Simulation summary

Task: estimate the r²SCAN+rVV10 result for the band of the bend of OH bonded to Si (mixed with the rock of CH3 bonded to C; the higher in wavenumber of 2 such; one mode per cell) at the reacting site after the step O-HfCl3* + tBuOH → O-HfCl2(OtBu)* + HCl (earlier: HfCl4 binds at O-H and loses Cl as HCl) on SiO₂(101) (α-cristobalite, 4.9 single silanols/nm²) (cell area 1.6 nm²) (remark: not checked against measurements; the product may have lower forms).
Answer: IR intensity per cell with the field normal to the surface 9.6 km/mol